Simulation summary

Compound	Space group	System	Method	Remark	Energy of the lowest plasmon for the best-conducting or the mean polarisation [eV]
orthorhombic ThAsPo2	#63	-	r²SCAN+rVV10, for the best-conducting or the mean polarisation	-	15.31
Mn5Si3-type Y5Si3	-	wavelength: 633, thickness: 10	r²SCAN, for the best-conducting or the mean polarisation	-	14.22
orthorhombic PtNaB	#64	-	r²SCAN, for the best-conducting or the mean polarisation	-	7.14
Hf3Hg2B4	P-3m1	wavelength: 1064, thickness: 10	r²SCAN, for the best-conducting or the mean polarisation	above a zero of ε1 at 0.68 eV that is too damped to count	19.13
monoclinic Cu4TlTe4	#12	-	r²SCAN+rVV10, for the best-conducting or the mean polarisation	-	1.94
tetragonal RhBa2O4	#139	wavelength: 633, thickness: 200	PBEsol, for the best-conducting or the mean polarisation	-	1.24
CuGa	P213	-	r²SCAN, for the best-conducting or the mean polarisation	above a zero of ε1 at 0.30 eV that is too damped to count	14.75
NaMo2S4	C2/m	wavelength: 633, thickness: 10	PBEsol, for the best-conducting or the mean polarisation	above a zero of ε1 at 1.10 eV that is too damped to count	20.58